{"formula": "monoclinic HfO2(010) between TiN(001) electrodes", "case": "Hf atom (bonded to 7 O at 2.06 to 2.35 Å and 1 N at 2.68 Å; 2.7 Å into the monoclinic HfO2(010) from the electrode's outer plane) in a stack", "xc": "r²SCAN ΔSCF", "remark": "atoms' shifts narrowly missed their lab check; one small model of the interface; the stack has a lower, rebuilt form; a final state screened by an electron from the metal, up to 1 eV under the poorly screened one; the oxide's binding energies are probably too high", "Hf 4f core-level shift relative to the free HfF4 molecule (solid BE from EF, molecular BE from E_vac) [eV]": -7.78}